Computed values

| Compound | System | Functional | Remark | Result |
|---|---|---|---|---|
| a Si dangling bond (backed by three Si) with added Cl near the interface of HfSiO4 on Si(001) | 0.7 Å into the Si from interface 1, the upper (001) face of Si against HfSiO4 | hybrid DFT (HSE06) | one site in one model; the site was built around H, so may be tight; a lower structure may be missing; not checked against measurements | passivation energy E_pass vs. molecular Cl2 (E_F = E_v + E_g/2 of Si, exothermic if negative) -2.06 eV; ΔE_pass (from HCl, 1/2 H2 released, E_F at Si midgap, negative if exothermic) -1.08 eV |
| near-interface C dangling bond (three C–Si back bonds) in Al2O3/4H-SiC(0001) after Cl addition | 1.1 Å into the 4H-SiC from interface 2, the C face, (000-1), of 4H-SiC against Al2O3 | DFT (r2SCAN) | one site in one model; the site was built around H, so may be tight; a lower structure may be missing; the passivant doesn't stay bonded at the defect; the defect moves or rebonds away from this site; its depth differs with its charge; not checked against measurements | energy change on passivation with the atomic chemical potential set by Cl2 molecules and the Fermi level at the center of the 4H-SiC bandgap (negative if energy is released) -0.01 eV; passivation reaction energy (negative if exothermic) from HCl, releasing 1/2 H2, Fermi level at mid-gap of 4H-SiC 0.95 eV |
| an As dangling bond (backed by one Al, one Ga and one In) with added Cl near the interface of Al2O3 on As-terminated In0.5Ga0.5As(001) | 1.1 Å into the In0.5Ga0.5As from interface 1, the upper As-terminated (001) face of In0.5Ga0.5As against Al2O3 | HISS | one site in one model; the site was built around H, so may be tight; a lower structure may be missing; the passivant doesn't stay bonded at the defect; the defect moves or rebonds away from this site; not checked against measurements | ΔE_rxn for passivation at E_F = (E_C + E_V)/2 of In0.5Ga0.5As (molecular Cl2 reservoir, negative = exothermic) -2.13 eV; passivation energy ΔE_pass with HCl as precursor and 1/2 H2 as by-product (negative = exothermic), E_F at midgap of In0.5Ga0.5As -1.11 eV |
| O vacancy with added Cl near the amorphous HfO2/amorphous SiO2 interface | 2.7 Å into the amorphous HfO2 from interface 1 | HISS | one site in one model; includes a wider rearrangement of the stack; a lower structure may be missing; not checked against measurements | ΔE_pass relative to Cl2 molecules, E_F at mid-gap of a-HfO2 (negative = exothermic) -0.61 eV; energy change on passivation from HCl, evolving 1/2 H2, with the Fermi level at midgap of amorphous HfO2 (exothermic < 0) 0.41 eV |